DFT results

rutile TiO2 (P42/mnm), Mo on Ti's site, charge 0, spin 1, about C2h symmetry, nucleus: Ti with 6 O at 1.89 to 2.00 Å, 2.97 Å from the atom with the most spin, mean of 2 alike by PBEsol on HSE06 geometries (remark: not checked against measurements) → CQ(⁴⁷Ti) 16.2 MHz
AlN, defect pair of substitutional Ti on the Al site and substitutional S on the N site (Ti_Al–S_N), charge 0, spin 1, about C3v symmetry, nucleus: Ti with 4 N at 2.04 to 2.42 Å and 1 S at 2.35 Å, part of the defect and with the most spin by DD-PBE0 on HSE06 geometries (remark: not checked against measurements) → CQ(⁴⁷Ti) -0.44 MHz
HfSiO4 (I41/amd, tetragonal), defect pair of a missing O atom and substitutional Ti on the Hf site (v_O–Ti_Hf), charge +1, spin 1/2, about Cs symmetry, nucleus: Ti with 7 O at 2.02 to 2.50 Å, part of the defect and with the most spin by r²SCAN on HSE06 geometries (remark: not checked against measurements) → CQ(⁴⁷Ti) -33.3 MHz
GaAs, interstitial Ti (Ti_i), charge +2, spin 1, about C3v symmetry, nucleus: Ti with 4 Ga at 2.66 to 2.71 Å and 6 As at 2.79 to 2.87 Å, part of the defect and with the most spin by hybrid DFT (HSE06) (remark: not checked against measurements) → CQ(⁴⁷Ti) 25.5 MHz, electric field gradient asymmetry parameter 0.00
tetragonal SrTiO3 (I4/mcm), Mn on Ti's site, charge -1, spin 2, about C1 symmetry, nucleus: Ti with 6 O at 1.80 to 2.05 Å, 3.89 Å from the atom with the most spin by r²SCAN on HSE06 geometries (remark: not checked against measurements; some of the distortion may be the host's own) → CQ(⁴⁷Ti) -20.8 MHz